DFT results

| Compound | Symmetry | Case | Functional | Result |
|---|---|---|---|---|
| tetragonal CaZnIn$_5$ | P4/mmm | Au atom occupying a Zn lattice site, 1-in-4 replacement | HSE06 hybrid DFT | density of electronic states g(E) within roughly 0.4 eV on either side of the Fermi level 0.379 states/eV per atom |
| PdGeBi | C2/m | (100) surface, 17.5 Å film | r²SCAN+D3(BJ)+SOC | density of electronic states g(E) within roughly 0.2 eV on either side of the Fermi level 0.362 states/eV per atom |